CCCC(ads) → CCC(ads) + C(ads) on Si-terminated NbSi2(10-12)
functional: harmonic transition-state theory on optB88-vdW//rev-vdW-DF2
remark: the same calculation in rev-vdW-DF2 missed its lab check on barriers; the surface itself rearranges; a lower minimum than the products' lies just after the saddle
common logarithm of the rate constant of the back reaction in s⁻¹ per site, at 300 °C and unit coverages: 2.8

cyclo[CH(SiH3)CHCHCHCH]* -> (Cp)* + SiH3* on Si-terminated TaSi2(10-12)
functional: harmonic transition-state theory on r2SCAN+rVV10//rev-vdW-DF2
remark: the same calculation in rev-vdW-DF2 missed its lab check on barriers
common logarithm of the rate constant of the back reaction in s⁻¹ per site, at 300 °C and unit coverages: 4.7
log10 of the fraction of gas-phase collisions with the surface that lead to reaction at 300 °C: 0.0

the reaction Ir(cyclo[C(CH2)CHCHCHCH])(chd)* → Ir(chd)* + cyclo[C(CH2)CHCHCHCH]* on Ir(211), chd: 1,3-cyclohexadiene
functional: harmonic transition-state theory on optB88-vdW//rev-vdW-DF2
remark: the same calculation in rev-vdW-DF2 missed its lab check on barriers; an earlier saddle may be higher
common logarithm of the rate constant of the back reaction in s⁻¹ per site, at 300 °C and unit coverages: 4.8

bond-breaking step MoCl5* → MoCl4* + Cl* on oxygen-precovered molybdenum (110), 10.7 O nm⁻², supercell area of 1.12 nm²
functional: harmonic transition-state theory on rev-vdW-DF2
remark: this method missed its lab check on clean surfaces' barriers; it may split as it lands; a ligand has nearly left the adsorbed molecule; the layer has a lower arrangement that the search missed; the layer rearranges into a higher form than its reference, and a lower one may exist; further bonds break past the saddle
common logarithm of the rate constant of the back reaction in s⁻¹ per site, at 300 °C and unit coverages: -7.1

the reaction Ta(C2H5)F4* + H* → TaF4* + C2H6* on Al-terminated Al3Ta(110)
functional: harmonic transition-state theory on rev-vdW-DF2
remark: this method missed its lab check on barriers
common logarithm of the rate constant of the back reaction in s⁻¹ per site, at 300 °C and unit coverages: 1.8

reaction Cu(P(CH3)3)(acac)* → Cu(P(CH3)3)* + acac* on Al-terminated θ-CuAl2(001), acac: acetylacetonate
functional: harmonic transition-state theory on rev-vdW-DF2
remark: this method missed its lab check on barriers; the surface itself rearranges; the barrier may be too low, as DFT didn't follow the whole path
common logarithm of the rate constant of the back reaction in s⁻¹ per site, at 300 °C and unit coverages: 5.2

the reaction SiH3SiH2* → SiH3* + SiH2* on Si-terminated CoSi2(111)
functional: harmonic transition-state theory on r2SCAN+rVV10//rev-vdW-DF2
remark: the same calculation in rev-vdW-DF2 missed its lab check on barriers; no saddle was found on the path
common logarithm of the rate constant of the back reaction in s⁻¹ per site, at 300 °C and unit coverages: 10.2

the reaction Al(CH3)Br* → Al(CH3)* + Br* on W(110)
functional: harmonic transition-state theory on r2SCAN+rVV10//rev-vdW-DF2
remark: the same calculation in rev-vdW-DF2 missed its lab check on barriers
common logarithm of the rate constant of the back reaction in s⁻¹ per site, at 300 °C and unit coverages: 8.6